We ran DFT-r2SCAN on Hf5RuZn4 (space group P4/mmm, #123) and found that its Drude plasma frequency is 2.15 eV, its rms band velocity at the Fermi level is 3.44 ×10⁵ m/s, its bulk resistivity × electron mean free path is 39.2 ×10⁻¹⁶ Ω m², its smallest principal plasma frequency is 2.08 eV, its plasma frequency along the direction where it is highest is 2.19 eV and its resistivity–mean free path product along the best axis is 39.2 ×10⁻¹⁶ Ω m². We ran DFT-r2SCAN on ScNb5 (space group Cmmm, #65) and found that its Drude plasma frequency is 5.18 eV, its rms band velocity at the Fermi level is 3.94 ×10⁵ m/s, its bulk resistivity × electron mean free path is 7.86 ×10⁻¹⁶ Ω m², its smallest principal plasma frequency is 4.62 eV, its plasma frequency along the direction where it is highest is 5.86 eV and its resistivity–mean free path product along the best axis is 6.04 ×10⁻¹⁶ Ω m². When Ni4Pd5Ag (space group P4/mmm, #123) is calculated with DFT-r2SCAN, the Drude plasma frequency is 5.94 eV, the rms band velocity at the Fermi level is 4.14 ×10⁵ m/s, the bulk resistivity × electron mean free path is 8.09 ×10⁻¹⁶ Ω m², the smallest principal plasma frequency is 5.31 eV, the plasma frequency along the direction where it is highest is 6.24 eV and the resistivity–mean free path product along the best axis is 6.68 ×10⁻¹⁶ Ω m². We ran DFT-r2SCAN on Ni5Si (space group Amm2, #38) and found that its Drude plasma frequency is 4.18 eV, its rms band velocity at the Fermi level is 2.71 ×10⁵ m/s, its bulk resistivity × electron mean free path is 9.04 ×10⁻¹⁶ Ω m², its smallest principal plasma frequency is 3.47 eV, its plasma frequency along the direction where it is highest is 4.51 eV and its resistivity–mean free path product along the best axis is 7.04 ×10⁻¹⁶ Ω m².